Formula; Space group; Case; Method; Remark; Density of states within about 0.4 eV of the Fermi level [states/eV per atom]
osmium diselenide (OsSe2); Pa-3; bismuth dopant on a selenium site, 1 in 16; DFT (PBE); doubtful; 0.285
GaLa3Br3; Pm-3m; chlorine dopant on a bromine site, 1 in 12; DFT (PBE); -; 0.386
BaAl4; I4/mmm; under +1.5% of biaxial strain in the (001) plane; DFT (PBEsol); -; 0.289
NiCuSb2; P-3m1; Al substituting for Ni, 25% Al; DFT (PBEsol); -; 0.411